compound & space group & system & theory & remark & result \\
\hline
ZnSnAs₂(100) (I4̄2d) with a BeTe(100) (F4̄3m) overlayer, fit 3 & - & - & r2SCAN+rVV10 & not checked against measurements & E_v(film) - E_v(substrate) -0.13 eV; E_c(film) - E_c(substrate) 1.63 eV \\
Sc₄OsCl₄ (scandium osmium chloride) & #15 & osmium-189 Mössbauer spectra & r2SCAN & - & quadrupolar coupling constant at the Os nucleus 10.01 mm/s; electric field gradient (EFG) V_zz at osmium nuclei 14.1 ×10²¹ V/m²; η of the EFG at Os 0.03 \\
ZnIn₄P₄S & #160 & p-type conduction & r2SCAN + spin-orbit coupling & The undoped crystal's own electrons and holes change the coefficient by 10 μV/K or more up to 10¹⁸ per cm³ at 900 K, and the second set's often at heavier doping and lower temperature too. Those values hang on the gap, and on giving electrons and holes the same relaxation time. r2SCAN usually makes a gap too narrow. HSE06 gives these bands a gap of 1.36 eV & maximum PF/τ at 900 K with a Seebeck coefficient of at least 100 μV/K in magnitude 21 ×10¹⁰ W/(m K² s) \\
La₂FeAlO₆ (lanthanum iron aluminum oxide) & #148 & - & r2SCAN + spin-orbit coupling & - & iron orbital moment m_orb for the [1 0.92 0] spin direction 0.016 μB; iron orbital moment m_orb for the [−0.76 1 0.27] spin direction 0.016 μB \\